{"formula": "zinc-blende indium phosphide", "sg": "F4̄3m", "case": "P self-interstitial, charge 0, spin 1/2, about Cs symmetry, nucleus: P with 1 P at 2.13 Å and 3 In at 2.52 to 2.62 Å, 2.13 Å from the atom with the most spin", "xc": "r2SCAN on HSE06 geometries", "remark": "the isotropic part lacks core polarization", "isotropic ³¹P hyperfine coupling constant [MHz]": 41.7, "axial hyperfine parameter b of phosphorus-31 (with A∥ = a + 2b) [MHz]": 69.7}